Computed values

formula  space group  method  result
Al2Fe2LaB  P4/mmm, no. 123  r2SCAN meta-GGA  maximum sphere-projected spin moment 1.91 Bohr magnetons; E(best non-AM order) − E(best AM order) -90 meV per magnetic atom
CuRh3Sr2As4  P-4m2, no. 115  r2SCAN meta-GGA  reflectance at 450 nm 33 %; reflectance at 550 nm 46 %; reflectance at 633 nm 56 %; reflectance at 650 nm 58 %
Cr4MnAl  P4/mmm  r2SCAN meta-GGA  imaginary part of the interband dielectric function at 3 eV 19; imaginary part of the interband dielectric function at 5 eV 11
Ca5Sb2Te2  Cmce  r²SCAN+rVV10  E_f -1.52 eV/atom